Within LAK on r²SCAN geometries, an O atom (bonded to 1 In and 2 Ga; 3.18 Å from the defect) at interstitial H (charge -1; as H on metal; nearest metals In at 1.9 Å, Zn at 1.9 Å, In at 2.3 Å, Ga at 3.1 Å and In at 3.3 Å) in amorphous InGaZnO4 of low density (4.75 g/cm³) (remark: such values missed their lab check; a learned potential made the glass; usually not the lowest form at this charge; includes a lasting rearrangement of the glass) is found to have a quadrupole coupling C_Q of ¹⁷O of 5.69 MHz.